Computed values

AgSc2AsSe2 in I-4m2, +1% uniaxial strain along [100] by optB88-vdW -> calculated energy gap 1.1 eV